Computed values

[DD-PBE0 on HSE06 geometries] β-trisilicon tetranitride, N-site vacancy, charge -2, spin 1/2, on the N site with 3 Si at a mean 1.74 Å, about Cs symmetry, nucleus: N with 3 Si at 1.70 to 1.83 Å, 1.83 Å from the atom with the most spin: isotropic ¹⁴N hfcc = 43.7 MHz, axial part b of the ¹⁴N hyperfine interaction (A∥ = a_iso + 2b) = 2.31 MHz, ¹⁴N nuclear quadrupole coupling constant = -2.42 MHz, net unpaired spin inside the atomic Voronoi polyhedron = 0.063 electrons